Simulation summary

Within PBEsol, V3Sn in P63/mmc (on the lattice of Mn3Sn) is found to have a density of states within about 0.2 eV of the Fermi level of 1.283 states/eV per atom. Within PBEsol, PbSiGe2 in P3m1 is found to have a formation energy of 0.26 eV per atom. YSi2NbO8 in I-4m2 was studied in PBE, where its hole mass (harmonic mean over directions) equals 2.508 m_e. Within rev-vdW-DF2, SrBr2 (strontium bromide) in #136 (remark: without LO-TO splitting) is found to have a highest zone-center phonon frequency of 148 cm⁻¹.